First-principles data

Q: What does r²SCAN+rVV10 give for GaN(10-10), with one F on each top Ga and one H on each top N (0.99 nm² cell)?
A: The highest occupied state of the slab's upper half relative to the vacuum level is -8.07 eV and the conduction band minimum of the slab's upper half relative to vacuum is -5.13 eV.

Q: What does HSE06//r²SCAN+rVV10 give for Ge(110):H with one H on every top-layer Ge atom, after uptake of 2.9 HCl per nm² (in-plane supercell area: 1.36 nm2) (remark: a rebuilt layer, which a real surface needn't reach; r2SCAN+rVV10 missed its lab check on level shifts)?
A: The highest occupied state of the slab's upper half relative to the vacuum level is -5.41 eV and the conduction band minimum of the slab's upper half relative to vacuum is -3.81 eV.

Q: What does HSE06//r²SCAN+rVV10 give for hydroxylated MgO(111) (13.1 bridging OH/nm²) after OH → F exchange at 6.6 sites per nm² (in-plane supercell area: 0.92 nm2)?
A: The highest occupied state of the slab's upper half relative to the vacuum level is -6.46 eV and the conduction band minimum of the slab's upper half relative to vacuum is -0.68 eV.

Task: estimate the r²SCAN+rVV10 result for α-quartz SiO2(10-10) with 7.6 vicinal silanols per nm², after replacing 5.3 OH per nm² by F (1.31 nm² cell).
Answer: highest occupied state of the slab's upper half relative to the vacuum level -8.72 eV and conduction band minimum of the slab's upper half relative to vacuum -1.77 eV

Task: estimate the HSE06//r²SCAN+rVV10 result for initially bare α-Al2O3(1-102), after replacing 4.1 O per nm² by 2 Br each (1.22 nm² cell) (remark: a rebuilt layer, which a real surface needn't reach).
Answer: highest occupied state of the slab's upper half relative to the vacuum level -7.89 eV and conduction band minimum of the slab's upper half relative to vacuum -2.57 eV

Q: What does HSE06//r²SCAN+rVV10 give for F/Si(100), coverage 13.5 F nm⁻², adsorbed on the clean p(2×2) buckled-dimer reconstruction (in-plane supercell area: 1.18 nm2) (remark: a rebuilt layer, which a real surface needn't reach; r2SCAN+rVV10 missed its lab check on level shifts)?
A: The highest occupied state of the slab's upper half relative to the vacuum level is -7.01 eV and the conduction band minimum of the slab's upper half relative to vacuum is -5.04 eV.

Q: What does HSE06//r²SCAN+rVV10 give for m-WO₃(001), initially bare, θ(HBr) = 3.7 nm⁻² (in-plane supercell area: 1.08 nm2)?
A: The highest occupied state of the slab's upper half relative to the vacuum level is -8.21 eV and the conduction band minimum of the slab's upper half relative to vacuum is -6.51 eV.

Q: What does r²SCAN+rVV10 give for HCl-adsorbed anatase TiO₂(001) (1.6 HCl/nm², initially bare) (in-plane supercell area: 1.28 nm2) (remark: a rebuilt layer, which a real surface needn't reach; the starting surface has a lower form)?
A: The highest occupied state of the slab's upper half relative to the vacuum level is -7.99 eV and the conduction band minimum of the slab's upper half relative to vacuum is -5.41 eV.

Q: What does HSE06//r²SCAN+rVV10 give for diamond(100)-(2×1), with one H on each dimer atom, after replacing 1.0 H per nm² by F (in-plane supercell area: 1.01 nm2) (remark: r2SCAN+rVV10 missed its lab check on level shifts)?
A: The highest occupied state of the slab's upper half relative to the vacuum level is -5.18 eV and the conduction band minimum of the slab's upper half relative to vacuum is -0.57 eV.

Q: What does HSE06//r²SCAN+rVV10 give for initially bare tetragonal SrTiO3(001), TiO2-ended, after replacing 7.4 O per nm² by S (in-plane supercell area: 1.21 nm2) (remark: a rebuilt layer, which a real surface needn't reach)?
A: The highest occupied state of the slab's upper half relative to the vacuum level is -6.65 eV and the conduction band minimum of the slab's upper half relative to vacuum is -4.61 eV.

Task: estimate the r²SCAN+rVV10 result for fluorinated m-ZrO₂(001) [7.5 bridging F nm⁻², 2.8 O nm⁻² → 2 F each] (in-plane supercell area: 1.07 nm2) (remark: a rebuilt layer, which a real surface needn't reach).
Answer: highest occupied state of the slab's upper half relative to the vacuum level -9.25 eV and conduction band minimum of the slab's upper half relative to vacuum -4.71 eV

Task: estimate the HSE06//r²SCAN+rVV10 result for initially bare rutile GeO2(110), after replacing 2.8 O per nm² by S (in-plane supercell area: 1.07 nm2) (remark: sensitive to the slab's thickness).
Answer: highest occupied state of the slab's upper half relative to the vacuum level -7.64 eV and conduction band minimum of the slab's upper half relative to vacuum -5.53 eV

Q: What does HSE06//r²SCAN+rVV10 give for initially clean Cu₂O(111) with 4.8 adsorbed HBr molecules per nm² (in-plane supercell area: 1.24 nm2) (remark: a rebuilt layer, which a real surface needn't reach)?
A: The highest occupied state of the slab's upper half relative to the vacuum level is -6.68 eV and the conduction band minimum of the slab's upper half relative to vacuum is -4.74 eV.

Q: What does HSE06//r²SCAN+rVV10 give for initially bare hexagonal La2O3(0001), after adsorbing 7.5 HF per nm² (1.20 nm² cell) (remark: a rebuilt layer, which a real surface needn't reach)?
A: The highest occupied state of the slab's upper half relative to the vacuum level is -4.30 eV and the conduction band minimum of the slab's upper half relative to vacuum is -0.72 eV.